DFT results

With HSE06@PBE, we obtain for SrGa2Se4 (strontium selenogallate) (Cccm, No. 66) (+1.2% (010) biaxial strain) a calculated smallest direct gap of 2.894 eV.
With LDA, we obtain for ordered MgS0.25Se0.75 (Pm, No. 6) a calculated smallest direct gap of 2.544 eV.